platinum vanadium oxide PtVO4 [#65], pair: Pt V / a learned potential / minimum ΔE_swap for one atom pair (MLIP energies and geometries, no DFT relaxation) 0.16 eV / machine-learned potential energy difference, lowest competing ordering minus the given structure, in cells relaxed by that potential and not by DFT (smallest cells, or any size if clearly below that structure) -9 meV atom⁻¹
calcium magnesium aluminum carbide CaMgAl4C4 [#10] / r2SCAN / bulk modulus 136 GPa
Pb3Sn intermetallic [#176] / r2SCAN with the coupling to phonons / γ (r2SCAN) 16.12 mJ/(mol K²)
fergusonite lutetium niobate / r2SCAN / ρ 7.75 g/cm³ / energy relative to competing phases -105 meV atom⁻¹ / cohesive energy 7.11 eV atom⁻¹
rubidium lithium iodide RbLi2I3 [#31] / r2SCAN / high-frequency dielectric constant ε∞ (r2SCAN) 2.90
PbCd(BO3)2 [#148], bands: hse06, direction: fastest, kelvin: 300, field: 100, length: 50, deformation: 0.5 / ensemble Monte Carlo (on r2SCAN's valleys corrected by HSE06, with an input set by hand) (remark: with an input chosen by hand, still rising where the simulation ends) / electron vd,max 1.80 10⁷ cm/s
Y2MnO5 [C2/m] / Slack's formula on r2SCAN's elastic constants / κ_lat at room temperature from Slack's equation 5.6 W/mK
chalcopyrite zinc germanium arsenide / HSE06 / theoretical energy band gap 0.98 eV [measured: band gap 1.15 eV (chalcopyrite, at Γ)]
platinum niobium oxide PtNbO2 [#187] / r2SCAN / bulk modulus 245 GPa
Na3C4S [P3m1] / r2SCAN+rVV10 / lowest of the three principal plasma energies 0.06 eV / intermediate-to-maximum principal plasma frequency ratio 1 / planar-surface αs 65 % / luminous transmittance in daylight (10 nm film) 78 % / Q_LSP (−ε′/ε″) at 1064 nm 2.04 / spectral reflectance at 1064 nm 60 %
Cs2NaP3O9 [P213], temperature: 300 / Boltzmann equation in PET-MAD, on a structure that the potential relaxed and DFT didn't / proportion of lattice thermal conductivity due to interband phonon tunnelling at room temperature (Boltzmann transport, machine-learned interatomic potential) 53.00 % / MLIP-BTE ratio of four-phonon to total scattering for heat-conducting modes at room temperature 13.0 % / MLIP-BTE mean free path Λ50 at 50% thermal conductivity accumulation at room temperature 11.1 nm / κL along a at room temperature (MLIP, BTE) 0.41 W/mK / lattice thermal conductivity κb at room temperature from BTE calculations with an ML potential 0.41 W/mK / κL along c at room temperature (MLIP-BTE) 0.41 W/mK
ZnGe2Se [#31] / G0W0@r2SCAN (with r2SCAN's spin-orbit coupling added) / theoretical lowest direct G₀W₀ quasiparticle gap including SOC 1.21 eV / theoretical G₀W₀+SOC gap difference Eg(direct) − Eg(fundamental) 0.00 eV
magnesium niobium oxide MgNb6O16 [#1], temperature: 300 / r2SCAN / LTC in the direction of easiest heat flow at room temperature from the phonon Boltzmann equation at the r2SCAN level 5.43 W/mK / direction-averaged phonon thermal conductivity of the isotopically pure crystal at room temperature from the Boltzmann transport equation with r2SCAN 4.29 W/mK / r2SCAN BTE 4ph share of heat-carrying phonon scattering at room temperature 4.5 % / phonon mean free path at 50% cumulative lattice thermal conductivity at room temperature (BTE, r2SCAN) 23.8 nm / κL along a at room temperature (BTE, r2SCAN) 5.08 W/mK / lattice thermal conductivity along the b axis at room temperature (BTE, r2SCAN) 4.60 W/mK
yttrium scandium zirconium boride YScZrB6 [#183], (10-13)-oriented surface / r2SCAN / surface energy σ 2.38 J m-2
calcium vanadium tungsten sulfide CaV2W4S12 [#162] / r2SCAN+rVV10 / ρ 5.93 g/cm³ / energy relative to competing phases 65 meV atom⁻¹ / cohesive energy 5.45 eV atom⁻¹
HfW2O8 [P-3m1] / HSE06 with spin-orbit coupling where it matters, averaged at 300 K, over all directions / ⟨mh*⟩ (HSE06) 4.63 mₑ
Na2Zn4W4SiO16F6 [#2] / r2SCANh / theoretical energy band gap 4.36 eV
Cu2CdP8 [P21/c], temperature: 300, carriers: holes, doping: 19 / r2SCAN / p-type power factor anisotropy at room temperature (AMSET, best-axis peak over worst-axis value at the same doping) 1.9 / maximum p-type thermoelectric figure of merit at room temperature (assumed κL) 0.36 / deformation potential E_def of the valence band 1.8 eV / clamped-ion permittivity ε∞ used for AMSET transport calculations 13.1
alpha-NbO2 [I41/a] / HSE06 / theoretical lowest direct bandgap 1.64 eV
CF-type monocalcium aluminate / r2SCAN / bulk modulus 205 GPa
arsenic trisulfide (As2S3) [#33] / DD-r2SCANH with spin-orbit coupling / theoretical energy band gap 3.01 eV [measured: As2S3 (amorphous): optical gap 2.32 eV (Tauc plot)]
Cd2ZnAsI3 [Pm] / r2SCAN+rVV10 / rigidity modulus 8 GPa / Young modulus 22 GPa
sodium niobium nitride Na2NbN2 [#166] / r2SCAN+rVV10 / reflectivity difference ΔR between polarisations at λ = 1064 nm 44 points
potassium tantalum selenide KTaSe2 [#194] / r2SCAN+rVV10 / rigidity modulus 46 GPa / Young modulus 113 GPa
GeRe2O6 [#162] / HSE06 / theoretical lowest direct bandgap 1.08 eV / theoretical Eg (with SOC) 0.69 eV
Ba2SnSbO6 [#225] / r2SCAN+rVV10 / bulk modulus 152 GPa
ZnBe2S3 [Imm2] / HSE06 / volume per atom 16.0 Å3/atom
AgInGa2As2S2 [Pmc21], bands: hse06, direction: fastest, kelvin: 300, field: 100, length: 50 / ensemble Monte Carlo (on r2SCAN's valleys corrected by HSE06) / electron vd,max 2.18 10⁷ cm/s / electric field to reach 90% of the maximum electron drift velocity 9.8 kV/cm / electric field at peak electron drift velocity 14 kV/cm / electron drift velocity reduction from E_peak to 2E_peak 33 % / electron drift velocity at 100 kV/cm 0.65 10⁷ cm/s / ensemble-averaged electron energy at a field strength of 100 kV/cm 0.822 eV
BaMg2Bi2 intermetallic [#164], temperature: 900, bands: hse06, carriers: holes, doping: 19 / r2SCAN's bands fitted to HSE06's (with spin-orbit coupling) / input bandgap (HSE06+SOC) 0.44 eV
Cd2Se7O16 [#1], temperature: 300 / HSE06 / HSE06 BTE lattice thermal conductivity κL in the best-conducting direction at room temperature 0.70 W/mK / HSE06-BTE average κ_lat at room temperature with no isotope scattering 0.57 W/mK / fraction of the scattering of heat-carrying phonons arising from four-phonon (4ph) processes in an HSE06 Boltzmann transport calculation at room temperature 18.9 % / Λ50 at room temperature (phonon BTE, HSE06) 5.8 nm / lattice contribution to the a-axis thermal conductivity at room temperature (HSE06 + BTE) 0.50 W/mK / BTE-calculated LTC along the b axis at room temperature using HSE06 0.69 W/mK
Mg2SnAs2Se [#119] / r2SCAN / volume per atom 27.1 Å3/atom
ThHfZr4Ge2O16 [#3] / r2SCAN / ρ 7.03 g/cm³ / energy relative to competing phases 29 meV atom⁻¹ / cohesive energy 6.98 eV atom⁻¹